DFT results

formula & space group & functional & result \\
\hline
skippenite (Bi2TeSe2) & R-3m & r2SCAN+rVV10 & principal EFG component V_zz at the Bi site 2.31 ×10²¹ V/m²; (V_xx − V_yy)/V_zz at the Bi site 0.00; magnitude of the Bi quadrupole coupling constant 23.5 MHz; highest ν_NQR(Bi) 3.92 MHz; principal EFG component V_zz at the Te site 16.2 ×10²¹ V/m²; (V_xx − V_yy)/V_zz at the Te site 0.00 \\
Co7Y3Si2 & R-3m & r2SCAN & principal EFG component V_zz at the Si site -3.62 ×10²¹ V/m²; (V_xx − V_yy)/V_zz at the Si site 0.00 \\
SrYPd4 & F-43m & r2SCAN & principal EFG component V_zz at the Sr site 0.00 ×10²¹ V/m²; principal EFG component V_zz at the Y site 0.00 ×10²¹ V/m²; principal EFG component V_zz at the Pd site -11.2 ×10²¹ V/m²; (V_xx − V_yy)/V_zz at the Pd site 0.00; magnitude of the Pd quadrupole coupling constant 178 MHz; highest ν_NQR(Pd) 53.4 MHz \\
Ti3NiIr2Al3 & P-62m & r2SCAN & principal EFG component V_zz at the Ti site 3.55 ×10²¹ V/m²; (V_xx − V_yy)/V_zz at the Ti site 0.26; magnitude of the Ti quadrupole coupling constant 21.2 MHz; highest ν_NQR(Ti) 4.51 MHz; principal EFG component V_zz at the Ni site 1.67 ×10²¹ V/m²; (V_xx − V_yy)/V_zz at the Ni site 0.00 \\
BeLi2F4 & R-3 & r2SCAN & principal EFG component V_zz at the Be site 0.041 ×10²¹ V/m²; (V_xx − V_yy)/V_zz at the Be site 0.96; magnitude of the Be quadrupole coupling constant 0.052 MHz; highest ν_NQR(Be) 0.030 MHz \\
HgCuRb2Cl5 & Cmc2_1 & r2SCAN+rVV10 & principal EFG component V_zz at the Cu site 5.26 ×10²¹ V/m²; (V_xx − V_yy)/V_zz at the Cu site 0.45; magnitude of the Cu quadrupole coupling constant 28.0 MHz; highest ν_NQR(Cu) 14.4 MHz \\
Al2Au5Sr & Immm & r2SCAN & principal EFG component V_zz at the Sr site -3.57 ×10²¹ V/m²; (V_xx − V_yy)/V_zz at the Sr site 0.99; magnitude of the Sr quadrupole coupling constant 26.3 MHz; highest ν_NQR(Sr) 4.02 MHz; principal EFG component V_zz at the Al site 2.74 ×10²¹ V/m²; (V_xx − V_yy)/V_zz at the Al site 0.61 \\
In2Ba7SbN2 & Cmmm & r2SCAN+rVV10 & principal EFG component V_zz at the In site -4.08 ×10²¹ V/m²; (V_xx − V_yy)/V_zz at the In site 0.86; magnitude of the In quadrupole coupling constant 76.1 MHz; highest ν_NQR(In) 11.9 MHz; principal EFG component V_zz at the Sb site -0.61 ×10²¹ V/m²; (V_xx − V_yy)/V_zz at the Sb site 0.45 \\
CrLaAsO & P4/nmm & r2SCAN & principal EFG component V_zz at the La site 5.55 ×10²¹ V/m²; (V_xx − V_yy)/V_zz at the La site 0.00; magnitude of the La quadrupole coupling constant 27.6 MHz; highest ν_NQR(La) 5.92 MHz; principal EFG component V_zz at the Cr site 1.54 ×10²¹ V/m²; (V_xx − V_yy)/V_zz at the Cr site 0.00 \\
Ga2Mg2Ca2Ba & R-3m & r2SCAN & principal EFG component V_zz at the Ba site -3.52 ×10²¹ V/m²; (V_xx − V_yy)/V_zz at the Ba site 0.00; magnitude of the Ba quadrupole coupling constant 20.1 MHz; highest ν_NQR(Ba) 10.1 MHz; principal EFG component V_zz at the Ca site 0.22 ×10²¹ V/m²; (V_xx − V_yy)/V_zz at the Ca site 0.00 \\
Au2BaO4 & I4_1/a & r2SCAN & principal EFG component V_zz at the Ba site 4.16 ×10²¹ V/m²; (V_xx − V_yy)/V_zz at the Ba site 0.00; magnitude of the Ba quadrupole coupling constant 23.8 MHz; highest ν_NQR(Ba) 11.9 MHz; principal EFG component V_zz at the O site -14.5 ×10²¹ V/m²; (V_xx − V_yy)/V_zz at the O site 0.79 \\
Mg3Y3C & Fd-3m & r2SCAN & principal EFG component V_zz at the Y site -12.9 ×10²¹ V/m²; (V_xx − V_yy)/V_zz at the Y site 0.12; principal EFG component V_zz at the C site 0.45 ×10²¹ V/m²; (V_xx − V_yy)/V_zz at the C site 0.00 \\